Simulation summary

trigonal Ti9O2N4(11-22) surface (P-3c1) by DFT-r2SCAN → surface energy 2.26 J/m²
Sc2HfAl2C4 (R-3m) by DFT-r2SCAN → magnetization M 0.00 Bohr magnetons per atom
scheelite-type ReRbO4(110) surface by r2SCAN+rVV10 → surface energy 0.33 J/m²
rhombohedral B17N15(10-14) surface (R3m) by DFT-r2SCAN (remark: may be polar) → surface energy 1.19 J/m²
antiperovskite ZnCo3N by DFT-r2SCAN → volume 10.3 Å³ per atom
monoclinic Al3ScCaO7 (Cc) by DFT-HSE06 → smallest vertical energy difference, up to 5 eV, between the electron band and the next band near the conduction band edge in HSE06 0.96 eV
orthorhombic Ru2ThB2 (Fddd) by DFT-r2SCAN → volume 14.9 Å³ per atom
triclinic Ba5Sr2O9 (P-1) by DFT-r2SCAN → magnetization M 0.00 Bohr magnetons per atom
orthorhombic Nb13KO33 (Pmmm) by DFT-PBEsol → volume 15.0 Å³ per atom
Ti2FeHg (P4/nmm) by DFT-r2SCAN → D_calc 8.96 g cm⁻³, decomposition energy (negative if stable) 92 meV atom⁻¹, atomisation energy per atom 3.71 eV per atom, N(E_F) 0.73 per eV per atom
LiMg4RhF12 (I41md), (100) surface by DFT-r2SCAN → adsorption energy of CO calculated with this run's functional -2.41 eV, CO bond length after adsorption 1.127 Å
monoclinic Pd5Ti2(31-2) surface (C2/c) by DFT-r2SCAN → work function 4.37 eV